First-principles data

Within WC, Mg$_{3}$GaO (Pm$\bar{3}$m, No. 221) is found to have a calculated band gap of 0.00 eV. Ca2SbBr (R-3m) was studied in WC, where its calculated band gap equals 0.92 eV.